First-principles data

Task: estimate the HSE03 result for a substitutional I impurity at the Cl site in Bi₄BaO₆Cl₂ (I4/mmm) (sublattice concentration 1/4).
Answer: density of states within about 0.4 eV of the Fermi energy 0.105 states/eV per atom

Task: estimate the DFT-PBEsol result for a neutral S vacancy in a sheet of Ta2CS2 (35-atom cell, from the pure elements).
Answer: formation energy 2.29 eV

Q: What does DFT-PBEsol give for In₄GaP₂Sb₃ (Cm)?
A: The cell volume per atom is 29.6 Å3/atom.

Task: estimate the DFT (r2SCAN) result for a neutral Hf vacancy (site 1 of 2) in Hf2Ta5MoC6 (P1) (28-atom cell).
Answer: density of states within about 0.4 eV of the Fermi energy 0.324 states/eV per atom

Task: estimate the DFT (r2SCAN) result for the (001) face of CuAg₅Au₆ (Immm) (18.2 Å thick film).
Answer: density of states within about 0.2 eV of the Fermi energy 0.301 states/eV per atom

Q: What does DFT-PBEsol give for the (010) face of GaCa₂Si (Amm2) (13.2 Å thick film)?
A: The electron work function is 3.34 eV.

Q: What does TASK give for Ga substituting for Tl in KTlO2 (R-3m) (1 in 13)?
A: The calculated largest Eg near the Fermi energy is 2.018 eV and the calculated ε(lowest unoccupied) − ε(highest occupied) is 2.018 eV.

Task: estimate the hybrid DFT (HSE06) result for PdTi₆Sb (Pm3̄).
Answer: polycrystalline Poisson's ratio ν (Hill average) 0.288, longitudinal wave speed cL in a polycrystal 6.002 km s⁻¹, vt (polycrystal) 3.275 km s⁻¹ and elastic-constant Debye temperature TD 425.8 K

Task: estimate the PBEsol+DMFT result for a neutral Mn-on-Fe antisite in Mn3FeCo4 (P4/mmm) (32-atom cell).
Answer: maximum PM-phase persistent d-shell moment 3.296 μB and max. instantaneous d moment 3.513 μB

Q: What does hybrid DFT (HSE06) give for a substitutional Co impurity at the Cu site in wurtzite-stannite ZnCu₂GeS₄ (Co doping level: 12.5%)?
A: The calculated largest Eg near the Fermi energy is 1.323 eV, the calculated ε(lowest unoccupied) − ε(highest occupied) is 1.323 eV, the M_tot per cell is 2 μB and the maximum local spin moment is 1.884 μB.
In the lab, undoped ZnCu2GeS4 (orthorhombic, Pmn21) shows a band gap of 2.04 eV.

Task: estimate the vdW-DF-C09 result for the (110) face of Zn₄YSr₃ (P4/mmm) (5.3 Å thick film) (remark: doubtful: it includes the strain energy of another functional's geometry).
Answer: surface energy σ 1.07 J m⁻²

Task: estimate the DFT (LDA) result for the (101̄0) face of Ga₃Co₂Ti₃ (P6̄2m) (22.8 Å thick film).
Answer: calculated band gap 0.00 eV

Q: What does hybrid DFT (HSE06) give for Ni₂VNb₅ (P4̄m2)?
A: The cell volume per atom is 15.5 Å3/atom.

Q: What does DFT (r2SCAN) give for neutral interstitial C in RuWHfC (P6̄m2) (cell size N_atoms = 32)?
A: The density of states within about 0.4 eV of the Fermi energy is 0.492 states/eV per atom.

Task: estimate the DFT (LDA) result for the (112̄0) face of CuMgAs (P3m1) (8.2 Å thick film).
Answer: ionisation energy 4.27 eV

Task: estimate the DFT (r2SCAN) result for Cr₂LiIO₆ (R3).
Answer: maximum local spin moment 2.843 μB

Task: estimate the rev-vdW-DF2 result for a sheet of HfS2Cl2 (C2/m) (1 layer).
Answer: cleavage energy Ecl 0.24 J m⁻²

Task: estimate the PET-MAD-S 1.6 (machine-learned potential) result for SnAg₂SSe₂ (Cmc2₁).
Answer: lowest ω_opt(Γ) (< 0 if imaginary) 22.09 cm-1

Task: estimate the HISS result for the (010) face of Pt₂YLa (Amm2) (5.7 Å thick film).
Answer: electron work function 3.29 eV

Task: estimate the HSE06+D3(BJ) result for neutral interstitial S in NbS₂F₂ (P1̄) (cell size N_atoms = 30).
Answer: calculated largest Eg near the Fermi energy 2.430 eV and calculated ε(lowest unoccupied) − ε(highest occupied) 2.430 eV

Task: estimate the PET-MAD-S 1.6 (machine-learned potential) result for a substitutional Y impurity at the Ba site (18-fold site) in Ga₅Ba₃ (P6₃/mmc) (sublattice concentration 1/12).
Answer: substitutional energy 1.28 eV

Q: What does MACE-MPA-0 (machine-learned potential) give for ZrTi₂HfO₈ (I4̄) (remark: doubtful: the cell and its end members may not have kept one structure)?
A: The mixing energy relative to Hf₃ZrO₈ and Ti₃ZrO₈ in the I4̄2m structure is -61.63 meV per atom.

Q: What does DFT (r2SCAN) give for the (100) face of GaRb₄I₅ (I4) (22.5 Å thick film)?
A: The surface energy σ is 0.12 J m⁻².

Q: What does DFT (r2SCAN) give for IrRuTaMg (F4̄3m)?
A: The cell length a is 6.234 Å.